First-principles data

rhombohedral BaTiO3 (space group R3m), Cr on Ba's site
functional: DFT (r2SCAN)
on-site magnetic moment of Cr in the 0 charge state, integrated over the PAW sphere: 3.25 μ_B

manganese–gold neutral-atom pair in isolation, collision: head-on, energy: CM frame, electronic state: lowest found
functional: scalar-relativistic Hartree-Fock
remark: not checked against measurements
r_min(E = 1000 eV): 0.650 Å
r_min(E = 3000 eV): 0.4702 Å

borosilicate glass with a 4:15 molar ratio of boron to silicon (model composition Si30B8O72), reaction B-O + H2O → B-OH + H-O of one molecule with one B-O bond, at one 1.37 Å bond between the attacked B (bonded to 3 O) and the leaving O (bonded to 1 B and 1 Si, bond angle 124°), selected for its low transition state
functional: r2SCAN+rVV10
remark: this method missed its lab check on reaction energies; the glass is a bond-switching model
energy of the product minus that of the free molecule plus the empty glass: -0.68 eV

a 2-atom Mn cluster on bare Ge(100), with buckled dimers (p(2×2)), lowest form found, including any reaction with the surface
functional: r2SCAN+rVV10
remark: it reacts with the surface, and a lower structure may well be missing; its magnetic state differs between methods
shortest intracluster Mn–Mn distance: 2.92 Å
d_min(Ge_surf): 2.56 Å
cluster net charge from Bader analysis: 1.47 e
net spin magnetisation of the cluster by Hirshfeld partitioning: 8.3 μ_B
E_adh (vs. isolated cluster at its as-adsorbed geometry, positive if bound): 5.28 eV

process HF + Si(NH2)(NHSiH3)3 → SiH3(NH2) + SiF(NH2)(NHSiH3)2 in the aqueous phase, in pure water, 1 M undissociated molecules, continuum solvation only
functional: PBE0-D3(BJ)/SMD//B3LYP-D4
remark: checked against only a few measurements; the continuum hydrates HF too weakly
ΔG of reaction (25 °C): -76.0 kJ/mol

Ge-Si bond oxidation in SiGe (modeled as a GeH2(SiH3)-SiH3 cluster) by peracetic acid (PAA) in aqueous solution, one-step oxidation, [etchant] = 1 M, 3 extra explicit H2O
functional: B3LYP-D4/C-PCM
remark: this method missed its lab check; ωB97M-V's barriers for Ge and SiGe are far above those from measured etch rates
Gibbs free energy increase at 25 °C between the two points that define the ωB97M-V barrier: 104.7 kJ/mol

bare (100) face of TiN, HfCl4 adsorbed on a full inhibitor layer of butylphosphonic acid (bound by BuPO3H2 → PC4H10O3* + ½ H2; 5.6 per nm²), slab cell with a surface area of 1.78 nm²
functional: rev-vdW-DF2//r2SCAN+rVV10
remark: not checked against measurements; its electronic state is in doubt
E_ads of the molecule (negative = bound): -0.28 eV

hydroxylated m-ZrO2(-111), bridging OH coverage 4.5 nm⁻², inhibitor layer of butanethiol (bound by BuSH + OH* → C4H9S* + H2O), slab cell with a surface area of 1.33 nm²
functional: ωB97M-V//r2SCAN+rVV10
remark: r2SCAN+rVV10 missed its lab check on layers' densities and losses
mean reaction energy of the molecules added between 0 and 0.8 per nm²: -0.40 eV
mean reaction energy of the molecules added between 0.8 and 1.5 per nm²: -0.39 eV
mean reaction energy of the molecules added between 1.5 and 2.3 per nm²: -0.42 eV
mean reaction energy of the molecules added between 2.3 and 3 per nm²: 0.06 eV
mean reaction energy of the molecules added between 3 and 3.8 per nm²: 0.18 eV

cubic nickel monoaluminide (space group Pm-3m, #221), Al randomly substituted for Ni, 2.8 defects per 100 lattice sites, i.e. 6% of the Ni sublattice
functional: DFT (PBEsol)
typical Ni–Ni NN distance: 2.83 Å
typical shortest Ni–Al distance for each Ni atom: 2.45 Å
typical Al–Al NN distance: 2.78 Å

hydrogenated a-SiCN containing 39 atom % H (Si36N22C28H54 supercell), reaction Si-C + H2 → Si-H + H-C of one molecule with one Si-C bond, in the product state for a single 1.95 Å bond selected for its low transition-state energy, attacked Si coordinated by 2 N and 2 C, leaving C by 1 H and 3 Si at 85°, 108° and 122° to that bond
functional: r2SCAN+rVV10
remark: the glass is a bond-switching model
atoms-in-molecules (AIM) charge on the Si undergoing attack: 2.93 e
Bader charge on the leaving C atom: -1.40 e
Bader effective charge of the attacking H atom from the molecule: -0.69 e
Bader charge on the transferred H atom: 0.05 e

w-Al0.67Sc0.33N with 2.08% As on the anion sublattice, cell and ions relaxed to zero stress, single Al32Sc16N47As SQS cell
functional: DFT (PBEsol)
open-circuit longitudinal sound velocity along the c axis: 8.45 km/s

the reaction CH2C(O)CHCCH* → CH2CCHCCH* + O* on Mo(110)
functional: r2SCAN+rVV10//rev-vdW-DF2
remark: not checked against measurements
ΔE of reaction with adsorbates at infinite separation: -1.43 eV

wurtzite GaN alloyed with Mg and Ti at 12.5% and 12.5% of the cation sites, respectively, cell and ions relaxed to zero stress, single Ga36Mg6Ti6N48 SQS cell
functional: DFT (PBEsol)
remark: not checked against measurements
a-axis length: 3.223 Å
unit-cell parameter c: 5.179 Å

one F atom replacing one O atom in amorphous Ga-Zn oxide (Ga:Zn atomic ratio 5:1), on a threefold O site with Ga neighbors at 1.87, 1.93 and 1.95 Å in the pristine host, Fermi energy at the conduction band edge, with respect to ½F2 and ½O2
functional: DFT (r2SCAN)
remark: a learned potential made the glass; not checked against measurements; one site in one model
E^f (q = -1): 0.37 eV

TiF4 + SiCl4 → TiClF3 + SiCl3F (gas-phase ligand exchange)
functional: ωB97M-V//ωB97X-D3(BJ)
remark: not checked against measurements
298 K activation enthalpy for the singlet channel measured from the separated-reactant asymptote: 76.0 kJ/mol

silicon, Zn-C pair (Zn_{Si}–C_{i}), charge -1, spin 1/2, about C2v symmetry, nucleus: Si with 1 C at 1.80 Å and 3 Si at 2.33 to 2.46 Å, 1.8 Å from the atom with the most spin, mean of 2 alike
functional: hybrid DFT (HSE06)
remark: a lower, rearranged state exists
spin density integrated over the atom's Voronoi cell: 0.010 electrons
N_s↑ − N_s↓ in the atom's PAW sphere: -0.004 electrons
PAW-sphere p spin population of the atom: -0.013 electrons
d-projected spin magnetization within the atom's PAW sphere: 0.013 electrons

orthorhombic Ca1 In4 Pd1 (space group Cmcm, #63), after r2SCAN structural relaxation, unit cell with a < c < b
functional: hybrid DFT (HSE06)
Fermi velocity averaged over the Fermi surface: 10.3 ×10⁵ m/s

a free-standing (100) film of 5 cation layers cut from body-centred tetragonal (P42/mnm) AlN, indexed on a 5.3 × 5.3 × 3.1 Å cell, bare
functional: one-shot HSE06 on r2SCAN+rVV10 orbitals and geometries
remark: not checked against measurements; the k-mesh can miss a band edge
mean ionization potential (IP) of the top and bottom surfaces: 6.42 eV
E_vac − E_CBM averaged over both faces: 2.01 eV
theoretical band-gap energy (counting any surface states): 4.4 eV

surface reaction CC(CF3)O_ads → CF3CO_ads + C_ads over Ir(211)
functional: RPBE//rev-vdW-DF2
remark: not checked against measurements
ΔE of reaction with adsorbates at infinite separation: -0.61 eV

am-InGaZnO4 with a surface OH concentration of 6.9 per nm², surface Ga atom (bonded to 5 O; 4.4 Å below the adsorbate-free surface's top heavy atom) beside reacted H2S (split into SH (on Zn) and H (on O)), surface coverage 0.86 nm⁻²
functional: PBEsol ΔSCF on r2SCAN+rVV10 geometries
remark: its lab check passed, but had no case like this; one small patch, and a learned potential made the glass; the surface is metastable, as it has a lower form; other products may be lower
binding energy offset of the gallium 2p3/2 photoemission peak from the substrate's own peak: 0.13 eV

bare (110) face of tungsten, reaction HfI4 → HfI3* + I* at a full inhibitor layer of pyridine (bound by pyridine → C5H4N* + ½ H2; 4.7 per nm²), less one molecule per cell,, slab cell with a surface area of 1.48 nm²
functional: r2SCAN+rVV10
remark: the inhibitors move aside, over an unknown barrier
length of the reacting Hf–I bond in the transition-state structure: 3.61 Å
length of the reacting Hf–W bond in the transition-state structure: 3.42 Å
length of the reacting I–W bond in the transition-state structure: 2.77 Å

alpha-cristobalite SiO2(101) with 4.9 surface NH2 sites/nm², reaction N-H* + HfCl4 → N-HfCl3* + HCl, at a gas pressure of 10 Pa, in a 1.63 nm² simulation cell
functional: transition-state theory on optB88-vdW//r2SCAN+rVV10
remark: not checked against measurements; the slab has a lower form; the surface is metastable, as it has a lower form
k_B T² d ln k_des/dT for the gaseous product at 250 °C: 0.27 eV
log10 k_des (k_des in s⁻¹) for the gaseous product at 250 °C: 12.7

gaseous Mo(NtBu)2(NMe2), name: bis(tert-butylimido)(dimethylamido)molybdenum
functional: B2GP-PLYP-D3(BJ)//ωB97X-D3(BJ)
remark: not checked against measurements
IE_v: 6.47 eV
IP_ad: 5.94 eV
EA (vertical): 0.80 eV
adiabatic electron affinity: 1.04 eV
anion vertical electron detachment energy (VEDE): 1.09 eV

gas-phase reaction Al(CH3CH(CH2)CH3)2(dmap) → Al(CH3CH(CH2)CH3)2 + dmap, dmap: 1-dimethylamino-2-propoxide
functional: RPBE//PBE0-D3(BJ)
remark: not checked against measurements
reaction enthalpy at 298 K: 433.9 kJ/mol

WSi2/ZrO2/WSi2 capacitor (polar Pca2_1 (001) film, (110) electrodes, short-circuited), 8 cation planes thick, tetragonal WSi2 strained to fit the film, abrupt single-domain model, polarization counted from cubic fluorite
functional: r2SCAN+rVV10
remark: this method missed its lab check; the electrode is strained by up to 7.2%; includes any change in the interface's bonding
n-type Schottky barrier for P away from the electrode relative to P toward it: -0.68 eV
change in electron Schottky barrier height on polarization reversal, scaled to a thick film (P away from minus toward the electrode): -0.55 eV
λ_eff: -0.045 Å

gaseous CH2
functional: PBE0-D3(BJ)
energy of the broken-symmetry singlet relative to the triplet: 34.4 kJ/mol

interstitial C inside the layer in free-standing monolayer 1T-PtSe2
functional: r2SCAN+rVV10+SOC
remark: the same atoms are lower as another defect; such values missed their lab check
transition level ε(+/0) measured from the VBM: 0.12 eV
transition level ε(+/0) measured down from the CBM: 1.27 eV
defect level ε(+1/0) with respect to the vacuum level: -5.63 eV
transition level ε(0/−) measured from the VBM: 1.19 eV
transition level ε(0/−) measured down from the CBM: 0.20 eV
defect level ε(0/-1) with respect to the vacuum level: -4.56 eV

missing zinc atom with added H near the interface of amorphous HfO2 on amorphous InGaZn4O7, a-InGaZn4O7 side of interface 1, d = 2.2 Å
functional: hybrid DFT (HSE06)
remark: one site in one model; the defect moves or rebonds away from this site; includes a wider rearrangement of the stack; the passivant doesn't stay bonded at the defect; not checked against measurements
binding energy with respect to atomic H (positive = exothermic binding), q = +2 → +2: 4.39 eV
binding energy with respect to atomic H (positive = exothermic binding), q = +1 → +1: 4.32 eV
detachment energy of hydrogen as a free atom when the Fermi level lies at the valence band edge of amorphous InGaZn4O7: 5.36 eV
binding energy of H relative to a free H atom (positive if bound), Fermi level at midgap of amorphous InGaZn4O7: 4.39 eV

interstitial In solute atom in hydrogen-containing amorphous silicon nitride (SiN:H, 20% H), in charge state +1, E_F = (E_VBM + E_CBM)/2, averaged over the most favourable site per cell
functional: PBEsol on r2SCAN geometries
remark: not checked against measurements; the glass is a bond-switching model; the guest binds to a flaw of the glass in some cells
formation energy in the In-rich limit (bulk In reference): 1.27 eV
solution energy (atomic In reference): -1.46 eV

Ge dangling bond backed by two Si and one Ge near the interface of SiO2 on relaxed Si0.25Ge0.75(001), 1.4 Å into the Si0.25Ge0.75 from interface 1, total charge +1, reaction: Ge-H + H in a bond of the channel → bare Ge + H2
functional: HISS
remark: one path at one site in one model; the same calculation in HSE06 missed its lab check
transition-state energy relative to an isolated neutral dangling bond, gas-phase H2 and a hole at the valence-band maximum of Si0.25Ge0.75: 1.01 eV
energy of the final configuration relative to an isolated uncharged dangling bond, H2 in vacuum and a hole at the valence-band maximum of Si0.25Ge0.75: 0.05 eV

cubic platinum (space group Fm-3m, #225), self-supporting film (orientation (100), thickness 2.94 nm), thickness 15 ML, temperature 300 K, current direction [011]
functional: RPBE on rescaled PBEsol geometries
remark: not checked against measurements
ballistic conductance per unit width at E − E_F = -0.2 eV: 66.5 G₀/nm
ballistic conductance per unit width at E − E_F = -0.1 eV: 66.5 G₀/nm
ballistic conductance per unit width at E − E_F = +0.1 eV: 54.7 G₀/nm
ballistic conductance per unit width at E − E_F = +0.2 eV: 47.9 G₀/nm

substitutional Mn on Al sites at the Σ5 (210)[001] STGB in L1₂ Al3Sc, solute coverage 0.89 atoms/nm²
functional: LDA + Landauer transport
remark: the same calculation in r2SCAN missed its lab check on pure metals' clean boundaries; what a magnetic solute adds depends strongly on the functional; may not be converged
change in specific resistance relative to the clean grain boundary: 0.44 fΩ m²
specific resistance: 1.92 fΩ m²
mean electron reflection probability: 52.6 %
specific Landauer conductance (per unit area): 0.2736 ×10¹⁵ S/m²